First-principles data

| crystal | symmetry | case | method | remark | substitution energy E_sub [eV] |
|---|---|---|---|---|---|
| MnPd₉Au₂ | P4/mmm, no. 123 | Zn_{Au}, site fraction 1/4 | r²SCAN | - | -1.02 |
| SrCaInN | Cmcm, no. 63 | Mg_{Ca}, site fraction 1/8 | r²SCAN+SOC | doubtful: it includes the strain energy of another functional's geometry | 0.45 |
| Sr₂CuSi | R3m, no. 160 | Na_{Sr} (site 2 of 2), site fraction 1/26 | PET-OMAD-S (machine-learned potential) | - | 0.33 |
| Ti3Pd5 | P4/mmm | In substituting for Ti (next to 10 Pd and 4 Ti), 1 in 12 | HSE | - | 0.75 |
| Ga₄Al₃N₅P₂ | Cm, no. 8 | Si_{Ga} (site 3 of 4), site fraction 1/8 | optB86b-vdW | doubtful: it includes the strain energy of another functional's geometry | 0.07 |
| β-yttrium disilicate | C2/m, no. 12 | La_{Y}, site fraction 1/6 | r²SCAN | - | 0.39 |
| K₂Te₃ (potassium tritelluride) | Pnma, no. 62 | Bi_{Te} (6-fold site), site fraction 1/24 | r²SCAN | - | 0.30 |
| Mg₁₅Sb | P6̄m2, no. 187 | Cu_{Mg} (site 2 of 5), site fraction 1/45 | optB88-vdW | doubtful: it includes the strain energy of another functional's geometry | 0.22 |
| AlB2-type scandium diboride | P6/mmm, no. 191 | Mo_{Sc}, site fraction 1/18 | GGA-PBEsol | - | -0.05 |
| Sr₂Ca₃LaTe₆ | C2/m, no. 12 | Ba_{Sr}, site fraction 1/6 | SG4 | doubtful: it includes the strain energy of another functional's geometry | 0.00 |
| MgCu₂SiS₄ | Pmn2₁, no. 31 | Ir_{Mg}, site fraction 1/4 | r²SCAN+D3(BJ) | - | 4.75 |
| YRh₆Si₄ | P6̄m2, no. 187 | Pd_{Rh} (4-fold site), site fraction 1/18 | optB88-vdW | doubtful: it includes the strain energy of another functional's geometry | 0.15 |
| antiperovskite La3AlN | Pm-3m | Ge substituting for Al, 1 in 8 | r²SCAN+SOC | - | -0.85 |
| GaAl3Sb4 | Pmm2 | As substituting for Sb (next to 3 Al and 1 Ga), 1 in 16 | r²SCAN | - | -0.47 |
| Ba₃Mg₂Cu₂Sb₄ | P3̄m1, no. 164 | Sn_{Sb} (4-fold site), site fraction 1/16 | HSE | doubtful: it includes the strain energy of another functional's geometry | 1.83 |
| Ti₃Mn₈Al | P3m1, no. 156 | Zr_{Ti} (next to 3 Al, 12 Mn and 1 Ti), site fraction 1/9 | GGA-PBEsol | - | 0.36 |
| Pt₂PdSi₄ | R3̄m, no. 166 | Ir_{Pt}, site fraction 1/8 | GGA-PBEsol | - | -0.04 |
| magnesium metasilicate post-perovskite | - | C_{O} (site 2 of 2), site fraction 1/36 | r²SCAN | - | 8.44 |
| rhombohedral BiBaO3 | - | iridium at the bismuth position (site 2 of 2), substituted fraction x = 1/8 | HSE | doubtful: the cell isn't fully relaxed | 0.92 |
| Y₂Pt₄Ga₃Si | P4̄m2, no. 115 | Pb_{Si}, site fraction 1/4 | r²SCAN+SOC | doubtful: it includes the strain energy of another functional's geometry | 1.85 |
| PtNi₃Si₅ | P3m1, no. 156 | Ga_{Si} (site 5 of 5), site fraction 1/20 | HSE | - | 0.18 |
| Mg₃Cd₃Se₅Te | P3m1, no. 156 | As_{Se} (site 5 of 5), site fraction 1/20 | MS0 | doubtful: it includes the strain energy of another functional's geometry | 2.92 |
| LuRhSn | P31m | Pt substituting for Rh (next to 6 Lu and 3 Sn), 1 in 9 | MS-PBEl | doubtful: it includes the strain energy of another functional's geometry | -0.83 |
| ZrSiP₂ | P1, no. 1 | Te_{P} (next to 1 Si), site fraction 1/14 | r²SCAN+SOC | doubtful: it includes the strain energy of another functional's geometry | 1.76 |